DFT results

(101) surface of α-cristobalite SiO2 with 4.9 Q³ silanols per nm², reaction Al-O-H* + Sn(NMe2)4 → Al-O-Sn(NMe2)3* + HNMe2 (next cycle's ligand exchange; following O-H* + AlMe3 → O-AlMe2* + CH4 and then O-AlMe2* + H2O → O-AlMe(OH)* + CH4 and then O-AlMe(OH)* + H2O → O-Al(OH)2* + CH4; the grafted Al is bonded to one O and one OH of the surface), lateral cell size 1.63 nm² by r2SCAN+rVV10 (remark: the starting surface has a lower form; charges from the smooth valence density) → Bader charge on the reacting O atom in the transition state -1.43 e, Bader charge on the reacting H atom in the transition state 0.56 e, Bader charge on the reacting Sn atom in the transition state 2.12 e, Bader charge on the reacting N atom in the transition state -1.26 e
hydroxylated hexagonal La2O3(0001) with a surface OH concentration of 10.0 × 10¹⁴ cm⁻², reaction O-H* + AlEt3 → O-AlEt2* + C2H6 (first ligand exchange), lateral cell area of 1.20 nm² by r2SCAN+rVV10 → Bader charge of the reacting O atom at the transition state -1.46 e, Bader charge of the reacting H atom at the transition state 0.53 e, Bader charge of the reacting Al atom at the transition state 2.46 e, Bader charge of the reacting C atom at the transition state -0.47 e
hydroxylated rutile SnO2(110), with 4.7 terminal OH and 4.7 bridging OH per nm², reaction O-H* + O-SnMe(NMe2)2* → (O)2SnMe(NMe2)* + HNMe2 (later ligand exchange; following O-H* + SnMe(NMe2)3 → O-SnMe(NMe2)2* + HNMe2; the grafted Sn is bonded to one O and one OH of the surface), 1.29 nm² cell by r2SCAN+rVV10 (remark: sensitive to the slab's thickness) → Bader charge of the reacting O atom at the transition state -1.28 e, Bader charge of the reacting H atom at the transition state 0.61 e, Bader charge of the reacting Sn atom at the transition state 2.12 e, Bader charge of the reacting N atom at the transition state -1.19 e